[rev-vdW-DF2] an adlayer of NiCp on Si-terminated NiSi2(111), 1.54 nm² cell (remark: not checked against measurements; at best metastable in rev-vdW-DF2): integral formation energy per adsorbate at 3.3 nm⁻², Ni(s)/CH4(g)/H2(g) references = 5.01 eV, integral formation energy per adsorbate at 5.9 nm⁻², Ni(s)/CH4(g)/H2(g) references = 6.09 eV
[rev-vdW-DF2] an adlayer of atomic F on Rh(211), 1.07 nm² cell: average formation energy per adsorbate with respect to F2 gas, 16.9 adsorbates/nm² = -2.27 eV
[RPBE//rev-vdW-DF2] ruthenium (10-11) surface with adsorbed CH3O, slab area 0.93 × 10⁻¹⁴ cm² per cell: ΔEf per adsorbate at θ = 1.1 nm⁻² (ref. CH4(g), H2O(g), H2(g)) = 0.90 eV, ΔEf per adsorbate at θ = 3.2 nm⁻² (ref. CH4(g), H2O(g), H2(g)) = 1.09 eV, ΔEf per adsorbate at θ = 4.3 nm⁻² (ref. CH4(g), H2O(g), H2(g)) = 1.18 eV, ΔEf per adsorbate at θ = 6.5 nm⁻² (ref. CH4(g), H2O(g), H2(g)) = 1.26 eV, ΔEf per adsorbate at θ = 7.6 nm⁻² (ref. CH4(g), H2O(g), H2(g)) = 1.37 eV, ΔEf per adsorbate at θ = 8.6 nm⁻² (ref. CH4(g), H2O(g), H2(g)) = 1.51 eV
[optB88-vdW//rev-vdW-DF2] NH adlayer on Si-terminated C54-TiSi2(111), slab area 1.36 × 10⁻¹⁴ cm² per cell (remark: not checked against measurements; the surface itself rearranges; a forced packing, past saturation): integral formation energy per adsorbate at 16.9 nm⁻², NH3(g)/H2(g) references = -0.35 eV
[rev-vdW-DF2] RhAl(110) (Al/Rh-terminated) with an acac adlayer, 1.77 nm² cell, acac: acetylacetonate (remark: not checked against measurements): ΔEf per adsorbate at θ = 0.6 nm⁻² (ref. CH4(g), H2O(g), H2(g)) = 4.12 eV, ΔEf per adsorbate at θ = 1.1 nm⁻² (ref. CH4(g), H2O(g), H2(g)) = 4.13 eV, ΔEf per adsorbate at θ = 1.7 nm⁻² (ref. CH4(g), H2O(g), H2(g)) = 4.16 eV, ΔEf per adsorbate at θ = 2.3 nm⁻² (ref. CH4(g), H2O(g), H2(g)) = 4.16 eV, ΔEf per adsorbate at θ = 2.8 nm⁻² (ref. CH4(g), H2O(g), H2(g)) = 4.19 eV, ΔEf per adsorbate at θ = 3.4 nm⁻² (ref. CH4(g), H2O(g), H2(g)) = 4.32 eV
[RPBE//rev-vdW-DF2] CN adsorbed on Al/Co-terminated CoAl(110), slab area 0.91 × 10⁻¹⁴ cm² per cell (remark: not checked against measurements; the surface itself rearranges; at best metastable in rev-vdW-DF2): ΔEf per adsorbate at θ = 7.7 nm⁻² (ref. CH4(g), NH3(g), H2(g)) = 2.71 eV, ΔEf per adsorbate at θ = 9.9 nm⁻² (ref. CH4(g), NH3(g), H2(g)) = 3.11 eV
[r²SCAN+rVV10//rev-vdW-DF2] C5H5 adsorbed on Ir(211), slab area 1.82 × 10⁻¹⁴ cm² per cell (remark: not checked against measurements): integral formation energy per adsorbate at 0.5 nm⁻², CH4(g)/H2(g) references = 3.54 eV, integral formation energy per adsorbate at 1.1 nm⁻², CH4(g)/H2(g) references = 3.57 eV, integral formation energy per adsorbate at 1.6 nm⁻², CH4(g)/H2(g) references = 3.72 eV, integral formation energy per adsorbate at 2.2 nm⁻², CH4(g)/H2(g) references = 3.81 eV, integral formation energy per adsorbate at 2.7 nm⁻², CH4(g)/H2(g) references = 4.10 eV, integral formation energy per adsorbate at 3.3 nm⁻², CH4(g)/H2(g) references = 4.42 eV
[optB88-vdW//rev-vdW-DF2] adlayer of RhCp on Si-terminated MnP-type RhSi(011) (axes b < a < c), slab area 1.58 × 10⁻¹⁴ cm² per cell (remark: not checked against measurements; the surface itself rearranges): integral formation energy per adsorbate at 4.4 nm⁻², Rh(s)/CH4(g)/H2(g) references = 5.07 eV
[RPBE//rev-vdW-DF2] NH2 on Si-terminated t-WSi2(112), slab area 1.24 × 10⁻¹⁴ cm² per cell (remark: not checked against measurements; the surface itself rearranges; may be far too high, as forms that rebuild the surface were set aside): integral formation energy per adsorbate at 16.9 nm⁻², NH3(g)/H2(g) references = 0.43 eV
[r²SCAN+rVV10//rev-vdW-DF2] layer of N adatoms on the (110) surface of CoSi2 with mixed Co-Si termination, slab area 1.21 × 10⁻¹⁴ cm² per cell (remark: not checked against measurements; the surface itself rearranges): average formation energy per adsorbate with respect to N2 gas, 15.7 adsorbates/nm² = -0.67 eV
[RPBE//rev-vdW-DF2] molybdenum (321) surface with adsorbed CH, slab area 1.11 × 10⁻¹⁴ cm² per cell (remark: the surface itself rearranges): integral formation energy per adsorbate at 9.0 nm⁻², CH4(g)/H2(g) references = 0.90 eV, integral formation energy per adsorbate at 10.8 nm⁻², CH4(g)/H2(g) references = 0.93 eV, integral formation energy per adsorbate at 12.6 nm⁻², CH4(g)/H2(g) references = 1.21 eV
[RPBE//rev-vdW-DF2] γ-TiAl(110) (Al-terminated) with an atomic H adlayer, slab area 1.37 × 10⁻¹⁴ cm² per cell (remark: not checked against measurements): average formation energy per adsorbate with respect to H2 gas, 0.7 adsorbates/nm² = -0.40 eV, average formation energy per adsorbate with respect to H2 gas, 2.2 adsorbates/nm² = -0.41 eV, average formation energy per adsorbate with respect to H2 gas, 4.4 adsorbates/nm² = -0.39 eV, average formation energy per adsorbate with respect to H2 gas, 6.6 adsorbates/nm² = -0.33 eV, average formation energy per adsorbate with respect to H2 gas, 8.8 adsorbates/nm² = -0.26 eV, average formation energy per adsorbate with respect to H2 gas, 11.0 adsorbates/nm² = -0.24 eV